{"formula": "CaCuN", "sg": "Pmmm", "xc": "r2SCAN", "theoretical density [g/cc]": 4.28, "cohesive energy [eV atom⁻¹]": 4.22}
{"formula": "Zn29PtTe24S6", "sg": "C2", "case": "no spin", "xc": "HSEsol", "computed E_gap [eV]": 0.62}
{"formula": "Li12Ni9Al26Si", "sg": "No. 164", "case": "(01-12)-oriented surface, spin polarisation off", "xc": "r²SCAN+rVV10", "γ_surf [J/m^2]": 1.10}
{"formula": "BiInO4", "sg": "No. 13", "case": "(102)-oriented surface", "xc": "r2SCAN", "γ_surf [J/m^2]": 1.02}